{"formula": "TaC", "sg": "Fm-3m", "case": "randomly placed O atoms on C sites, 2.9 per 100 lattice sites, or 6% of the C sites, atoms at rest, averaged over directions", "xc": "LDA + Kubo-Greenwood on PBEsol geometries", "remark": "not checked against measurements", "residual electrical resistivity [μΩ-cm]": 29.9, "ratio of residual resistivity ρ0 to defect content [μΩ cm per % of sites]": 10}
{"formula": "tantalum heminitride", "sg": "P-3m1, #164", "case": "randomly distributed substitutional Al on Ta sites, 3.0 per 100 lattice sites, or 5% of the Ta sites, atoms at rest, averaged over directions", "xc": "LDA + Kubo-Greenwood on PBEsol geometries", "remark": "not checked against measurements", "residual electrical resistivity [μΩ-cm]": 26.3, "ratio of residual resistivity ρ0 to defect content [μΩ cm per % of sites]": 8.7}
{"formula": "Al6Re", "sg": "Cmcm, #63", "case": "atomic site-swapping disorder, long-range order parameter 0.00, where 1 is ordered and 0 random, atoms at rest, averaged over directions", "xc": "PBEsol + Kubo-Greenwood", "remark": "not checked against measurements; the perfect host distorts too; the lattice partly rebuilt itself on relaxing; a cell changed shape, which a film might not allow; not fully relaxed", "residual electrical resistivity [μΩ-cm]": 140}
{"formula": "CuAl2", "sg": "I4/mcm", "case": "randomly placed interstitial O atoms, 11.9 per 100 lattice sites, atoms at rest, averaged over directions", "xc": "r2SCAN + Kubo-Greenwood on PBEsol geometries", "remark": "not checked against measurements; a cell changed shape, which a film might not allow", "residual electrical resistivity [μΩ-cm]": 60.7, "ratio of residual resistivity ρ0 to defect content [μΩ cm per % of sites]": 5.1}